With r²SCAN, we obtain for the (211) surface of Nb4PtSiSb2 in I4/mcm a workfunction of 3.86 eV.
With r2SCAN+rVV10, we obtain for a (112)-oriented VHfGe surface in I4/mmm a workfunction of 4.38 eV.
Calculations on a (10-10)-oriented Os4ZrY surface in P-3m1 with GGA-PBE yield a workfunction of 3.54 eV.
Calculations on the (100) surface of CaThGe3 in Pmma (another cut) with r²SCAN yield a workfunction of 2.22 eV.
With r²SCAN, we obtain for a (0001)-oriented Cu13La2Ba2 surface in R-3m a workfunction of 2.25 eV.
Calculations on a (001)-oriented ThCr2Si2-type Ni2KSe2 surface (non-spin-polarized) with GGA-PBE yield a workfunction of 1.53 eV.
With r²SCAN, we obtain for a (011)-oriented B19 IrMo surface in Pmma a workfunction of 4.63 eV.
Calculations on the (001) surface of ZrSiSe in P4/nmm with r2SCAN+rVV10 yield a workfunction of 4.88 eV.